formula  symmetry  case  theory  remark  result
Ca₂MgAg₄Al₃  P4̄m2  -  optB86b-vdW  doubtful: it includes the strain energy of another functional's geometry  ΔE_f -0.26 eV atom⁻¹
sellaite (magnesium difluoride)  -  S at the F position, under -1% of biaxial strain in the (001) plane, 1 in 16  PBEsol  -  unit cell dimension a 4.579 angstrom; unit cell dimension c 3.180 angstrom; average of the 3 shortest interatomic distances from the doping site 2.328 angstrom; relative variation of the volume per atom 3.393 %
ScNi₄Cu  F4̄3m  -  r2SCAN+rVV10  -  DOS near E_F (about ±0.4 eV) 0.914 states/eV per atom
Ti4NiAl7  Immm  (001) surface, 6.0 Å film  HSE06  -  DOS near E_F (about ±0.2 eV) 0.673 states/eV per atom
Ba2IrPtGe  P4/nmm  -  r²SCAN  -  DOS near E_F (about ±0.4 eV) 0.380 states/eV per atom
SrAg₃Ga₉  P1̄  -  PBEsol  -  DOS near E_F (about ±0.4 eV) 0.345 states/eV per atom
MgZrPtPd(110) slab  F4̄3m  9.2 Å film  rMS-RPBEl  -  workfunction 3.85 eV
ordered Sr₀.₅Ca₀.₅AsP₂  P1  -  HSE06  -  theoretical density 3.699 g/cm^3; mean nearest-neighbour (NN) spacing 2.419 angstrom; unit cell dimension a 4.537 angstrom; lattice parameter b 6.728 angstrom; unit cell dimension c 6.950 angstrom; average bond length from Ca to its 9 closest atoms 3.196 angstrom